Computed values

* pyrite-type N2Pd, Cd on the Pd site, 6.25% Cd-doped: DFT-r2SCAN calculated highest occupied to lowest unoccupied eigenvalue gap 0.000 eV
* AsBiNiO5 (P-1, triclinic), neutral Ni on the As site, 32 atoms/cell: DFT-HSE06 calculated highest occupied to lowest unoccupied eigenvalue gap 1.710 eV, total spin magnetic moment of the cell 9 μB, highest spin magnetic moment among all atomic sites 1.999 μB
* Ga4P3As (Pm), neutral P vacancy (site 2 of 6), 32-atom cell: DFT-HSE06 calculated highest occupied to lowest unoccupied eigenvalue gap 0.000 eV
* Ti3Al (P63/mmc), Re substituting for Al, 1 in 6: DFT-HSE06 calculated highest occupied to lowest unoccupied eigenvalue gap 0.000 eV
* Ru3Sn7 (Im-3m, cubic), Bi on the Sn site (7-fold site), substitution level 1/28: DFT-HSE06 calculated highest occupied to lowest unoccupied eigenvalue gap 0.000 eV
* Ir3In7 (Im-3m), Ru substituting for Ir, 1 in 12: DFT-r2SCAN calculated highest occupied to lowest unoccupied eigenvalue gap 0.000 eV
* CdHgSeTe (P3m1, trigonal), Cl on the Se site (site 1 of 3), substitution level 1/9: PBE0-1/3 calculated highest occupied to lowest unoccupied eigenvalue gap 0.000 eV
* Ge3Si (P3, trigonal), neutral Si vacancy (site 3 of 3), 72 atoms/cell: DFT-PBEsol calculated highest occupied to lowest unoccupied eigenvalue gap 0.000 eV
* Mo2NdO8Tl (P4/nnc, tetragonal): DFT-PBEsol (remark: doubtful) calculated highest occupied to lowest unoccupied eigenvalue gap 0.411 eV
* As4In6NP (Pm, monoclinic), Te on the As site (site 2 of 4), substitution level 1/8: DFT-HSE06 calculated highest occupied to lowest unoccupied eigenvalue gap 0.000 eV
* CsF3Pb (R3c, rhombohedral), neutral Pb vacancy, 30 atoms/cell: DD-RSH-CAM calculated highest occupied to lowest unoccupied eigenvalue gap 3.323 eV
* chalcopyrite-type P2SnZn, Bi on the P site, 25% Bi-doped: DFT-PBEsol calculated highest occupied to lowest unoccupied eigenvalue gap 0.106 eV